Within r²SCAN+rVV10, monoclinic Na2PbPuCl8 (sodium lead plutonium chloride) [No. 10] is found to have a magnetization M of 0.33 μ_B/atom.

Within r2SCAN, orthorhombic CaMn4P2 (calcium manganese phosphide) [No. 65] is found to have a magnetization M of 0.00 μ_B/atom.

Within r2SCAN, orthorhombic ZrFe5P3 (zirconium iron phosphide) [No. 62] is found to have a magnetization M of 0.00 μ_B/atom.

tetragonal VPd5P (vanadium palladium phosphide) [No. 123] was studied in r2SCAN, where its magnetization M equals 0.31 μ_B/atom.

monoclinic AgVCl5 (silver vanadium chloride) [No. 15] was studied in r²SCAN+U+rVV10, where its magnetization M equals 0.14 μ_B/atom.

monoclinic BaAgPuO5 (barium silver plutonium oxide) [No. 15] was studied in r2SCAN, where its magnetization M equals 0.00 μ_B/atom.

rhombohedral GaCrF6 (gallium chromium fluoride) [No. 148] was studied in r²SCAN+U, where its magnetization M equals 0.38 μ_B/atom.

Within r2SCAN, tetragonal Tl2AgPdF6 (thallium silver palladium fluoride) [No. 87] is found to have a magnetization M of 0.10 μ_B/atom.

Within r2SCAN, cubic Ti3In intermetallic [No. 221] is found to have a magnetization M of 1.16 μ_B/atom.

Within r²SCAN+U+rVV10, Mg5MnI12 [C2/m] is found to have a magnetization M of 0.00 μ_B/atom.

cubic Rb2AgGdF6 (rubidium silver gadolinium fluoride) [No. 225] was studied in r2SCAN, where its magnetization M equals 0.70 μ_B/atom.

Within r2SCAN, orthorhombic Sc5In2Ga2 intermetallic [No. 64] is found to have a magnetization M of 0.06 μ_B/atom.

Within r²SCAN+U, monoclinic YPuO5 (yttrium plutonium oxide) [No. 15] is found to have a magnetization M of 0.00 μ_B/atom.

Sr6Ir5O15 [R32] was studied in r2SCAN, where its magnetization M equals 0.04 μ_B/atom.

monoclinic BaAgZnF7 (barium silver zinc fluoride) [No. 14] was studied in r2SCAN, where its magnetization M equals 0.00 μ_B/atom.

Within r²SCAN+U, tetragonal CuMg6ZnO8 (copper magnesium zinc oxide) [No. 123] is found to have a magnetization M of 0.00 μ_B/atom.

monoclinic MnAg4Au3 intermetallic [No. 12] was studied in r2SCAN, where its magnetization M equals 0.00 μ_B/atom.

Within r²SCAN+rVV10, triclinic LiTl2GdCl6 (lithium thallium gadolinium chloride) [No. 2] is found to have a magnetization M of 0.70 μ_B/atom.

rhombohedral Na4CePu3S8 (sodium cerium plutonium sulfide) [No. 166] was studied in r2SCAN, where its magnetization M equals 1.00 μ_B/atom.

tetragonal K2CuCoF6 (potassium copper cobalt fluoride) [No. 123] was studied in r²SCAN+U, where its magnetization M equals 0.20 μ_B/atom.

Within r²SCAN+U, MnSnF4 [P-1] is found to have a magnetization M of 0.00 μ_B/atom.

tetragonal CoNi15Zn4 intermetallic [No. 123] was studied in r2SCAN, where its magnetization M equals 0.50 μ_B/atom.

Within r2SCAN, triclinic Ag2(O2)F3 [No. 2] is found to have a magnetization M of 0.00 μ_B/atom.

Within r2SCAN, orthorhombic ZrCrMn intermetallic [No. 74] is found to have a magnetization M of 0.01 μ_B/atom.